Calculations on Pd6TiLa [P4/mmm] with r²SCAN yield a bare Drude plasma energy of 3.37 eV, a lowest plasmon excitation energy of 10.06 eV, a solar absorptivity of the opaque material of 45 %, a luminous transmittance of a 10 nm thick film of 18 %, a spectral width of the indefinite-permittivity range of 0.00 eV and a ⟨ε2^inter⟩ (800–2500 nm) of 18. Calculations on CaVF6 [P-1] with r2SCAN+U yield an average QTAIM charge of Ca of 1.73 e, an average QTAIM charge of V of 2.47 e and an average QTAIM charge of F of -0.70 e.